Within r²SCAN0, trigonal Li$_{3}$LaBi$_{2}$ [P$\bar{3}$m1, no. 164] is found to have a calculated direct band gap of 1.866 eV.
Within r²SCAN, tetragonal Ba$_{3}$ZrHf$_{2}$O$_{9}$ [P4/mmm, no. 123] ((001)-plane biaxial strain: +1%) is found to have a calculated direct band gap of 3.997 eV.